DFT results

O interstitial defect in amorphous InGaZnO$_4$, cooling rate = 3 K/ps, at a site where it rests at charge 0 as a peroxide ion, with O bonded to In at 2.19 Å, In at 2.22 Å, Zn at 2.26 Å, and O bonded to Ga at 2.10 Å, Zn at 2.11 Å | DD-PBE0 (remark: a learned potential made the glass; not checked against measurements, and a related check on crystals missed; a single hole may be bound too weakly; one site in one model) | acceptor level (−1/0) below E$_c$: 1.19 eV | double acceptor level (−2/−1) below E$_c$: 1.79 eV | acceptor level (−1/0) above E$_v$: 2.48 eV | double acceptor level (−2/−1) above E$_v$: 1.88 eV
the reaction SiCl2(CH3)2* → SiCl(CH3)2* + Cl* on W(110) | rev-vdW-DF2 (remark: not checked against measurements) | reaction energy E$_{rxn}$, non-interacting separate adsorbates: -1.90 eV
the gas-phase dissociative electron attachment e⁻ + CF3O → COF2 + F⁻, parent molecule: trifluoromethoxy radical | ωB97M-V//ωB97X-D3(BJ) (remark: not checked against measurements) | thermochemical threshold at 0 K: -2.25 eV
α-germanium, $\mathrm{v_{Ge}}$ defect, most stable configuration of each charge state | DFT-HSE06 (remark: the spin is unsure) | formation energy relative to the unstrained crystal at -1.5% hydrostatic volume strain, defect charge 0: -156 meV | formation energy relative to the unstrained crystal at +1.5% hydrostatic volume strain, defect charge 0: 132 meV | ΔE$_f$ at -2% biaxial strain in the (001) plane, lowest-energy defect orientation, q = 0: -712 meV | ΔE$_f$ at +2% biaxial strain in the (001) plane, lowest-energy defect orientation, q = 0: 28 meV | E$_{form}$(ε = -1%) − E$_{form}$(ε = 0), uniaxial σ ∥ [110], q = 0, lowest-energy orientation: -158 meV | E$_{form}$(ε = +1%) − E$_{form}$(ε = 0), uniaxial σ ∥ [110], q = 0, lowest-energy orientation: 9 meV
Al$_2$O$_3$/4H-SiC(0001), C atom (bonded to 4 Si at 1.89 to 1.91 Å; 5.9 Å into the 4H-SiC from the interface at the C face (000-1) of 4H-SiC) in a stack | DFT-HSE06 (remark: one small model of the interface) | ground-state intrinsic atomic orbital (IAO) charge on the carbon atom: -1.06 e
CO adsorbed on bare In0.5Ga0.5As(110), coverage 0.69 per nm², intact | r2SCAN+rVV10 (remark: the alloy is an ordered stand-in) | closest bonding distance of adsorbate C to surface Ga: 2.19 angstrom | largest change in C–O bond distance upon adsorption: 0.000 angstrom
polar orthorhombic (Pca21) HfO$_2$ with Sr on 3.12% of the cation sites and compensating vacancies on 1.56% of the O sites, (001)-oriented film at -3% epitaxial strain, biaxial, one Hf$_{31}$SrO$_{63}$ special quasirandom structure, uniform switching through the t-phase | DFT (LDA) (remark: not checked against measurements) | polarization reversal barrier: 64.0 meV per formula unit | relative energy of the reversed state (initial state = 0, dopants not redistributed): 38.1 meV per formula unit | spontaneous polarisation along c, taken as half the switched charge: 58.2 μC/cm2
cubic magnesia (MgO) (space group Fm-3m), $\mathrm{Sn_{Mg}}$ defect, neutral charge state | DFT-PBEsol | Sn–O interatomic distance (6 closest O neighbours): 2.28 angstrom | Sn–O stretching force constant for the 6 nearest O neighbors: 3.5 eV/Å²
monoclinic ZrO$_2$(-111), hydroxylated (4.5 bridging OH per nm²), reaction O-H* + Hf(NMe2)4 → O-Hf(NMe2)3* + HNMe2 (Hf(NMe2)4 = tetrakis(dimethylamido)hafnium) at a full inhibitor layer of ethanol (bound by EtOH + OH* → C2H5O* + H2O; 4.5 per nm²), less one molecule per cell,, lateral cell area 1.33 nm², under 10 Pa of gas | transition-state theory on ωB97M-V//r2SCAN+rVV10 (remark: not checked against measurements; with estimated vibrations) | log10(net TOF / s⁻¹) at 150 °C, without competing reactions: 4.1 | log10(net TOF / s⁻¹) at 250 °C, without competing reactions: 4.1 | log10(net TOF / s⁻¹) at 350 °C, without competing reactions: 3.8
wurtzite Al$_{0.75}$Sc$_{0.25}$N alloyed with Ga at 16.7% of the cation sites, ε = -3% (biaxial), (0001) film, Al$_{28}$Sc$_{12}$Ga$_8$N$_{48}$ SQS supercell, collective wurtzite-to-wurtzite inversion via the layered-hexagonal geometry | DFT-PBEsol | spontaneous polarisation along c, taken as half the switched charge: 135.2 μC/cm2
the gas-phase ligand exchange MoF6 + Al(CH3)2Cl → MoClF5 + Al(CH3)2F | CCSD(T)//ωB97X-D3(BJ) (remark: not checked against measurements) | enthalpy of reaction at 298 K: 0.3 kJ mol⁻¹
Si(001)-(2×1):H, reaction PH3(g) + H* → PH2* + H2(g) (exchange with a surface group; the two bonds swap partners) at a surface Ge atom next to Ge, 2.36 nm² slab cell | r2SCAN+rVV10 | length of the newly formed P-Ge bond in the product: 2.33 angstrom
solid Hf(C8H14NO2)2(OiPr)2 (C8H14NO2 has SMILES CCN(CC)C(=O)C=C(C)[O-]), molecular crystal, sp. gr. P21/c, Z(primitive) = 4, assumed isotypic with the Zr analogue | r2SCAN-D4//rev-vdW-DF2 (remark: the same calculation in rev-vdW-DF2 missed its lab check on differences between like compounds) | static sublimation energy without vibrational contributions: 163.0 kJ mol⁻¹ | heat of sublimation at 298 K (approximated as static energy − 2RT): 158.1 kJ mol⁻¹ | D4 term of the sublimation energy excluding zero-point and thermal effects: 95.3 kJ mol⁻¹
Si(100)-(2×1), with one F on each dimer atom, etch step F2(g) → F (on a further Si) + F (on its neighbour Ge and a further Si), with the surface's Ge-Si parted (the first reaction of F2 near the Si-Ge back bond of (*Ge)2SiF2; once the site has reacted with 1 F2; Ge in place of two of the site's Si neighbours), 1.18 nm² cell | HSE06-D3(BJ)//r2SCAN+rVV10 (remark: not checked against measurements) | initial-state adsorption energy E$_{ads}$ (negative values indicate binding): -0.04 eV | reaction energy with the separated reactants as the zero of energy: -5.37 eV
adsorbed HF on the clean (001) face of tetragonal W$_2$N (isostructural with β-Mo$_2$N), molecular adsorbate, areal density 0.68 nm⁻² | r2SCAN+rVV10 (remark: the surface is metastable, as it has a lower form; at best metastable, as a reacted form is lower in r2SCAN+rVV10) | E$_{def}$,surf: 0.04 eV | adsorbate contribution to the deformation energy: 0.06 eV | interaction energy of the deformed adsorbate and surface: -0.72 eV | non-local van der Waals contribution to the adsorption energy: -0.12 eV | ΔE$_{ZPE}$ on adsorption: 0.02 eV | harmonic wavenumber of the highest-frequency adsorbate mode: 3054 cm^-1
amorphous gallium-zinc oxide (1:5 Ga:Zn), O atom (neighbours Zn at 1.82 Å (which has 3 O), Zn at 2.00 Å (4 O), Zn at 2.06 Å (4 O), Zn at 2.16 Å (4 O); 2.46 Å from the defect) at an O vacancy (charge +2; the missing O was bonded to 4 Zn; nearest metals Zn at 2.1 Å, Zn at 2.3 Å, Zn at 2.3 Å, Zn at 2.4 Å and Zn at 2.9 Å) | DFT-r2SCAN (remark: such values missed their lab check; a learned potential made the glass) | ¹⁷O C_Q: -1.63 MHz | EFG asymmetry parameter η: 0.65